Simulation summary

Al2Ni3Fe [#164] by DFT (r2SCAN) => bulk modulus 180 GPa
K2NaAlAs2 [Ibam] by DFT (r2SCAN) => volume 27.1 Å³/atom
InCu3O6 [#65] by r2SCAN+DMFT at 600 K, paramagnetic => largest instantaneous local moment along one axis by DMFT 1.00 μB, paramagnet's largest lasting local moment along one axis by DMFT 0.40 μB, gap of the paramagnet by DMFT 0.0 eV
rutile CoF2, (100)-oriented surface by DFT (r2SCAN) => surface energy 0.77 J/m2
Bi5Fe2O12 [C2/m] by r2SCAN+U => gain of the lowest order found, collinear or not, over the try's own 0.0 meV per magnetic atom, gain of a non-collinear order with the crystal held 0.0 meV per magnetic atom, gain of a non-collinear order over the lowest collinear one 0.0 meV per magnetic atom, gain of a non-coplanar order over the lowest flat or collinear one 0.0 meV per magnetic atom, lead of the lowest order, collinear or not, over parallel spins 0.0 meV per magnetic atom, magnetisation with spins free to turn 0.41 T
CaNaP [#189] by the RPA on formation and cohesion (on r2SCAN's orbitals) => formation energy by the RPA -0.93 eV per atom, cohesive energy by the RPA 2.90 eV per atom
kesterite ZnCu2SiTe4 by HSE06+D3 => formation energy -0.23 eV/atom
InMg3 [#194] by DFT (LDA) => volume 21.2 Å³/atom
Mn2CoIn [Imm2] by DFT (r2SCAN) => density 7.78 g/cm³, energy above competing phases 124 meV/atom, cohesive energy 3.44 eV/atom, states at Fermi level 0.35 per eV per atom
CdYCaNaF8 [#119], (111)-oriented surface by DFT (r2SCAN) => surface energy 0.58 J/m2
α-V2CuO6 by r2SCAN+rVV10 => volume 10.7 Å³/atom
CdP2 [#33] by r2SCAN+rVV10 => formation energy -0.18 eV/atom
ScRbTe2 [#166] by r2SCAN+rVV10 => bulk modulus 35 GPa
B2O3-I by the RPA on two polymorphs (on r2SCAN's orbitals) => energy above the other structure by the RPA 1 meV per atom
Ti3P [#86] by PBEsol+DMFT at 600 K with a fixed double counting, paramagnetic => paramagnet's gap by DMFT 0.0 eV, mass enhancement by DMFT 1.21, electronic heat capacity coefficient γ by DMFT, per formula unit 8.4 mJ/(mol K²), largest instantaneous local moment along one axis by DMFT 1.66 μB, paramagnet's largest lasting local moment along one axis by DMFT 0.15 μB
Y3Ni2Si2 [Pbcm], no spin by DFT (r2SCAN) => volume 19.0 Å³/atom